tungsten disulphide, isolated sheet, +4.5% uniaxial strain along a shortest lattice vector, other dimensions held by Stillinger-Weber (force field) (remark: without LO-TO splitting) -> highest optical phonon frequency at Γ 486 cm^-1